PtV2Si2 (P4/mbm), on the lattice of PtNi2Si2 by r2SCAN+rVV10 → density of states within about 0.2 eV of the Fermi energy 0.652 states/eV per atom
NiPd4Al5 (P4/mmm) by DFT (r2SCAN) → ρph(300 K) in the ab plane 7.418 micro-ohm cm, phonon-limited resistivity along the c axis at room temperature 9.323 micro-ohm cm, electron-phonon interaction constant lambda 0.406, electron MFP at room temperature 14.22 nm
ZrTi2SSe5 (Cm) by r2SCAN+D3(BJ) → ρ 4.988 g/cm^3, average distance from each atom to its closest neighbor 2.514 Å, length of lattice vector a 6.255 Å, unit-cell edge length b 10.81 Å, lattice parameter c 6.046 Å, lattice angle β of the conventional cell 90.48 °
Ni2In-type CaF2 (P63/mmc) by DFT (r2SCAN) → formation energy from the elements -4.05 eV/atom; vs experiment: CaF2 (Fm-3m): formation enthalpy -1220 kJ/mol (298 K)
LaAu2Zn3 (P6/mmm) by SevenNet-l3i5 (machine-learned potential) → arithmetic mean of the Voigt and Reuss shear moduli 22.36 GPa, aggregate Young's modulus Y (VRH) 61.93 GPa, stiffness matrix element C11 116.7 GPa, stiffness matrix element C12 74.48 GPa, stiffness matrix element C13 73.94 GPa, stiffness matrix element C33 131.8 GPa
C (Fd-3m), +2.25% shear strain between [001] and [110] by DFT (r2SCAN) → ΔE vs. the undeformed cell 5.230 meV per atom, shear stress τ 13.20 GPa
Gd2MnNi2 (Immm) by MACE-MPA-0 (machine-learned potential) (remark: doubtful: it relaxed to a cell whose proportions differ from the given one's by over 8%) → bulk modulus B 69 GPa
ScAlSi (P-62m) by SG4 → density of states within about 0.2 eV of the Fermi energy 0.428 states/eV per atom
CdAlSiN3 (P21) by HSEsol → theoretical minimum direct band gap 4.246 eV, orientationally averaged effective hole mass (harmonic average) 1.312 m_0, arithmetic mean of the Voigt and Reuss shear moduli 111.8 GPa, aggregate Young's modulus Y (VRH) 285.0 GPa, Hill-averaged Poisson ratio 0.274, vL (polycrystal) 8.298 km s⁻¹
SrZrO3 (Pnma), +2% biaxial strain in the (001) plane, other dimensions held by GW (G₀W₀@r2SCAN) → theoretical minimum direct band gap 5.341 eV
PdTe5 (P2/m), [100]–[010] shear strain: +1.8% by DFT (PBEsol) → theoretical Eg 0.00 eV
HgBe3Se4 (P-43m) by DD-r2SCANH+SOC → theoretical Eg 2.81 eV
Ba2CuO3 (Immm), (001) plane strained biaxially by -1.5% by MACE-MPA-0 (machine-learned potential) → volume 17.2 Å^3/atom
Cs4TlBr5 (I4), +0.5% biaxial strain in the (001) plane by DFT (r2SCAN) → ΔE vs. the undeformed cell 0.231 meV per atom, mean in-plane stress (negative in compression) 0.158 GPa
ordered NaCaAs0.75P0.25 (P-43m) by DFT (r2SCAN) → formation energy from the elements -1.04 eV/atom
In3AlP4 (P3m1) by DFT (PBEsol) (remark: without LO-TO splitting) → highest optical phonon frequency at Γ 423 cm⁻¹
Sn2PtSe6 (P-3m1) by HISS → theoretical minimum direct band gap 1.872 eV
Li2MgSnS4 (P2/m), fixed Li2MgSnSe4 cell by hybrid DFT (HSE06) → theoretical Eg 1.66 eV
SbScSe2Te (Cm) by r2SCAN+D3(BJ)-ATM → volume 28.1 Å^3/atom
MgSbO2F (P2_1/m) by rVV10 → ⟨dNN⟩ (Mg site, 4-fold coordination) 2.033 Å
Y3NiAl3Ge2 (P-62m) by DFT (LDA) → density of states within about 0.2 eV of the Fermi energy 0.507 states/eV per atom
Ta3V2CN4 (P3m1) by DFT (r2SCAN) (remark: doubtful) → phonon-limited resistivity along the c axis at room temperature 430.8 micro-ohm cm
silver(I) telluride (P6_3/mmc) by PET-OMAD-S (machine-learned potential) → lowest Γ-point phonon frequency excluding acoustic modes (imaginary reported as negative) 22.00 cm⁻¹
CsAuHgTe2 (Cmme) by r2SCAN+D3(BJ)-ATM → volume 36.8 Å^3/atom
ScZrRuCu (P4mm) by r2SCAN+rVV10 → ρλ product along [001] 9.224 10⁻¹⁶ Ω m²
Ga4Te2SeS (R3m) by r2SCAN+D3(BJ) → formation energy from the elements -0.53 eV/atom
CaMgGe (F-43m) by DFT (LDA) → orientationally averaged effective hole mass (harmonic average) 1.073 m_0
In3Se (R-3m) by hybrid DFT (HSE06) → density of states within about 0.2 eV of the Fermi energy 0.314 states/eV per atom, ⟨vF⟩ 9.693 10⁵ m/s
MgPbCdZnTe4 (P2/m) by TASK → orientationally averaged effective hole mass (harmonic average) 0.287 m_0
ordered BiTe0.5S0.5 (R3m) by hybrid DFT (HSE06) → density of states within about 0.2 eV of the Fermi energy 0.377 states/eV per atom, ⟨vF⟩ 7.765 10⁵ m/s
Cu2HgSiSeTe3 (Cm), uniaxial ε_[100] = -3.6%, ε⊥ = 0 by DFT (PBEsol) → lowest Γ-point phonon frequency excluding acoustic modes (imaginary reported as negative) 31.79 cm⁻¹
TiRuFeGe (F-43m) by DFT (PBEsol) → lowest Γ-point phonon frequency excluding acoustic modes (imaginary reported as negative) 225.1 cm⁻¹